With r²SCAN+rVV10, we obtain for a single W adatom on W(110) with Cu in a quarter of its top layer (remark: not checked against measurements; the added element's arrangement is assumed) a hopping diffusion barrier E_hop along the lowest-barrier direction of 1.182 eV and an Ea for exchange with a surface atom of 1.133 eV. With RPBE, we obtain for a single Ru adatom on the Mo(110) surface alloy with 25 at.% Cu in the outermost layer (remark: not checked against measurements; the added element's arrangement is assumed) a hopping diffusion barrier E_hop along the lowest-barrier direction of 1.016 eV and an Ea for exchange with a surface atom of 0.946 eV. With r²SCAN+rVV10, we obtain for a ruthenium adatom on copper (110) (remark: this method missed its lab check on barriers; the adatom is metastable, as it's lower once it enters or rearranges the surface) a hopping diffusion barrier E_hop along the lowest-barrier direction of 0.495 eV, an adatom migration barrier for hopping in the second most favourable direction of 1.907 eV and an Ea for exchange with a surface atom of 0.409 eV. Calculations on a single W adatom on Ru(0001) with Co in a quarter of its top layer with RPBE (remark: not checked against measurements; the added element's arrangement is assumed) yield a hopping diffusion barrier E_hop along the lowest-barrier direction of 0.731 eV.